Crystal; Symmetry; System; Theory; Remark; Result; lab value
interstitial Ga inside the layer of free-standing monolayer GaTe; -; -; HSE06; "the same atoms are lower as another defect; such sites, shapes and spins missed their lab check"; "total magnetic moment (spin only) in charge state +1 0.0 μ_B; total magnetic moment (spin only) in charge state 0 1 μ_B; total magnetic moment (spin only) in charge state -1 0.0 μ_B"; -
hydroxylated monoclinic HfO2(-111), with 2.3 terminal OH and 2.3 bridging OH per nm²; -; "C atom (in C12H27HfO3; bonded to 3 H and C; one of 9 alike) of the adsorbed product of the step O-H* + Hf(OtBu)4 → O-Hf(OtBu)3* + tBuOH, coverage 0.76 per nm²"; HSE06 ΔSCF on r2SCAN+rVV10 geometries; "its lab check passed, but had no case like this; the product may have lower forms"; C 1s BE (vs. E_vac of the adsorbate-free surface, one-point calibration to experiment) 290.24 eV; -
Si; -; C_Si–V_Si center, total magnetic moment 0 μB for q = 0 and 1 μB for q = -1; r2SCAN; "the spin is unsure; may be a broken-symmetry spin state; such values missed their lab check"; "Franck–Condon relaxation energy in charge state 0 after a vertical transition from charge state -1 0.08 eV; Huang–Rhys factor for lattice relaxation after the charge-state change -1 → 0, evaluated in charge state 0 2.4; effective vibrational quantum ħΩ at charge 0 along the generalized coordinate Q between charge states 0 and -1 32 meV; Franck–Condon relaxation energy in charge state -1 after a vertical transition from charge state 0 0.08 eV; Huang–Rhys factor for lattice relaxation after the charge-state change 0 → -1, evaluated in charge state -1 2.4; effective vibrational quantum ħΩ at charge -1 along the generalized coordinate Q between charge states 0 and -1 33 meV"; -
V_O–N complex near the a-Al2O3/a-InGa3Zn2O8 interface; -; at a depth of 4.9 Å in amorphous InGa3Zn2O8 from interface 1; HSE06; one site in one model; "net spin moment, q = 0 1 μ_B; shortest bond length of the N atom, to Ga, charge state 0 1.925 angstrom; intrinsic atomic orbital (IAO) partial charge of N in charge state 0 -0.80 e; Hirshfeld spin population of the most spin-polarized atom, N, charge state 0 0.78 μ_B"; -
a-InGaZnO (In:Ga:Zn = 3:1:2); -; O atom (neighbours Zn at 1.91 Å (which has 4 O), Zn at 1.92 Å (4 O), In at 2.07 Å (5 O)), melt-quench model no. 5, without defects; HSE06 ΔSCF on r2SCAN geometries; "not checked against measurements; a learned potential made the glass"; O 1s BE shift vs. mean O BE of the defect-free film -0.39 eV; -
InGaZnO4 in a low-density amorphous state at 5.53 g/cm³; -; "O atom (bonded to 2 In and 1 Zn; 3.60 Å from the defect) at an O vacancy holding two H (charge 0; as two H on metals; the missing O was bonded to 2 In and 1 Zn; nearest metals In at 2.0 Å, Zn at 2.1 Å, In at 2.1 Å, Zn at 3.6 Å and Zn at 3.6 Å)"; LAK on r2SCAN geometries; "such values missed their lab check; a learned potential made the glass"; electric quadrupole coupling constant C_Q of the O-17 nucleus 4.85 MHz; -
amorphous In-Ga-Zn oxide (In:Ga:Zn = 1:4:1); -; O atom (bonded to 2 In and 2 Ga at 1.92 to 2.15 Å), defect-free, quenched sample 1; r2SCAN with semicore states; "such values missed their lab check; a learned potential made the glass"; electric quadrupole coupling constant C_Q of the O-17 nucleus 2.33 MHz; -
monoclinic Ga2O3; -; point defect Cu_Ga, charge -1, spin 1/2, on the Ga site with 6 O at a mean 2.00 Å, about C1 symmetry, nucleus: Cu with 6 O at 1.95 to 2.25 Å, part of the defect and with the most spin; HSE06; "transition-metal guests' couplings missed their lab check; the orbital term is left out, and may be large"; dipolar ⁶³Cu hyperfine coupling A_dip (A∥ = A_iso + 2A_dip) 301 MHz; -
MgCl2(10-14); -; reaction Mg(N2H4)* + 2 Cl* → Mg vacancy + MgCl2(N2H4)(g) at a top Mg atom (originally bonded to 5 Cl), 1.56 nm² cell; HSE06-D3(BJ)//r2SCAN+rVV10; not checked against measurements; E_des(etch product) 3.27 eV; -
(01-14) Ti surface; P6_3/mmc; unreconstructed (0001) vicinal; LDA on rescaled PBEsol geometries; not checked against measurements; E_surf 2.33 J m-2; Ti (Im-3m): mean surface energy 1.69 J/m² (solid at melting point)
gaseous SiH3(iPr)⁺; -; doublet, cation of: isopropylsilane; ωB97X-D3(BJ); -; "central atom–ligand distance d(Si–H) 1.472 angstrom; central atom–ligand distance d(Si–C) 2.145 angstrom; smallest C–Si–H valence angle 100 deg; largest ∠C–Si–H 101 deg; smallest ∠(H–Si–H) 116 deg; maximum H-Si-H angle 117 deg"; -
bare, distorted (100) surface of cubic TaN; -; N atom (bonded to 2 H and C) of intact adsorbed aniline, adsorption density 0.65 nm⁻²; r2SCAN on r2SCAN+rVV10 geometries; "the thin slab distorts; the surface is metastable, as it has a lower form"; "atoms-in-molecules (AIM) charge on N in the ground state -1.32 e; Bader charge on N in the core-hole state, including the charge of the hole -1.34 e; change in adsorbate Bader electron population from the ground state to the core-hole state (overestimates electron transfer) 0.68"; -